DFT results

When the reaction Ge-Ge + HCl → Ge-Cl + H-Ge of one molecule with one Ge-Ge bond in GeSe in non-crystalline form (at one 2.58 Å bond picked for a low transition state, with the attacked Ge bonded to 3 Se and 1 Ge, and the leaving Ge to 1 Se and 2 Ge at angles of 93° and 97° to the bond, before the molecule comes) is calculated with r2SCAN+rVV10 (remark: a learned potential made the glass), the Bader charge on the attacked Ge atom is 0.64 e and the Bader effective charge of the departing Ge atom is 0.40 e.
We ran r2SCAN+rVV10 on the reaction Ge-Se + H2 → Ge-H + H-Se of one molecule with one Ge-Se bond in amorphous GeSe2 (at one 2.36 Å bond picked as typical, with the attacked Ge bonded to 4 Se, and the leaving Se to 2 Ge at an angle of 102° to the bond, before the molecule comes) (remark: a learned potential made the glass) and found that its Bader charge on the attacked Ge atom is 0.96 e and its Bader effective charge of the departing Se atom is -0.49 e.